Calculated properties

| formula | symmetry | system | theory | remark | result |
|---|---|---|---|---|---|
| trigonal Sr2Ca4La | P3m1, #156 | Sr_La×, 28-atom cell, from the pure elements | PBEsol | - | defect formation energy 0.02 eV |
| SnGeIn4Te8 | C2/m | - | optB88-vdW | doubtful: the cells may differ in a second way, such as a distortion that only some of them made, so their differences needn't come from the stated change | calculated band gap 0.00 eV |